Calculated properties

We ran binary-encounter-Bethe (BEB) theory on Hartree-Fock orbitals with an ωB97M-V threshold on gaseous VS2 (name: vanadium disulfide) (remark: not checked against measurements; its ionization threshold is unsure) and found that its kiz (Maxwellian, Te = 2 eV) is 6.3e-16 m³/s, its kiz (Maxwellian, Te = 3 eV) is 4.3e-15 m³/s, its kiz (Maxwellian, Te = 5 eV) is 2.3e-14 m³/s and its kiz (Maxwellian, Te = 10 eV) is 1e-13 m³/s. When gaseous TaO(OH)(OtBu)2 (name: bis(tert-butoxo)(hydroxo)oxotantalum) is calculated with binary-encounter-Bethe (BEB) theory on G0W0 levels//ωB97X-D3(BJ) (remark: not checked against measurements), the kiz (Maxwellian, Te = 2 eV) is 5.2e-16 m³/s, the kiz (Maxwellian, Te = 3 eV) is 5.2e-15 m³/s, the kiz (Maxwellian, Te = 5 eV) is 3.9e-14 m³/s and the kiz (Maxwellian, Te = 10 eV) is 2.2e-13 m³/s. When gaseous AlH2(iBu) (name: dihydrido(isobutyl)aluminium) is calculated with binary-encounter-Bethe (BEB) theory on G0W0 levels//ωB97X-D3(BJ) (remark: not checked against measurements), the kiz (Maxwellian, Te = 2 eV) is 3.5e-16 m³/s, the kiz (Maxwellian, Te = 3 eV) is 3.2e-15 m³/s, the kiz (Maxwellian, Te = 5 eV) is 2.2e-14 m³/s and the kiz (Maxwellian, Te = 10 eV) is 1.2e-13 m³/s. When gaseous SiH3(hmds) (name: (bis(trimethylsilyl)amino)silane) is calculated with binary-encounter-Bethe (BEB) theory on G0W0 levels//ωB97X-D3(BJ) (remark: not checked against measurements), the kiz (Maxwellian, Te = 2 eV) is 6.7e-16 m³/s, the kiz (Maxwellian, Te = 3 eV) is 6.1e-15 m³/s, the kiz (Maxwellian, Te = 5 eV) is 4.3e-14 m³/s and the kiz (Maxwellian, Te = 10 eV) is 2.3e-13 m³/s. When gaseous c-C3F6O (name: hexafluoropropylene oxide) is calculated with binary-encounter-Bethe (BEB) theory on G0W0 levels//ωB97X-D3(BJ) (remark: not checked against measurements), the kiz (Maxwellian, Te = 2 eV) is 2.7e-17 m³/s, the kiz (Maxwellian, Te = 3 eV) is 4.5e-16 m³/s, the kiz (Maxwellian, Te = 5 eV) is 5.4e-15 m³/s and the kiz (Maxwellian, Te = 10 eV) is 4.6e-14 m³/s. When gaseous SiMe(vinyl) (name: methyl(vinyl)silicon) is calculated with binary-encounter-Bethe (BEB) theory on G0W0 levels//ωB97X-D3(BJ) (remark: not checked against measurements), the kiz (Maxwellian, Te = 2 eV) is 6.5e-16 m³/s, the kiz (Maxwellian, Te = 3 eV) is 4.1e-15 m³/s, the kiz (Maxwellian, Te = 5 eV) is 2.2e-14 m³/s and the kiz (Maxwellian, Te = 10 eV) is 1e-13 m³/s. When gaseous MoBr2(CO)3 (name: dibromotricarbonylmolybdenum) is calculated with binary-encounter-Bethe (BEB) theory on G0W0 levels//ωB97X-D3(BJ) (remark: not checked against measurements; a ground state's spin is unsure), the kiz (Maxwellian, Te = 2 eV) is 8e-16 m³/s, the kiz (Maxwellian, Te = 3 eV) is 5.8e-15 m³/s, the kiz (Maxwellian, Te = 5 eV) is 3.4e-14 m³/s and the kiz (Maxwellian, Te = 10 eV) is 1.6e-13 m³/s.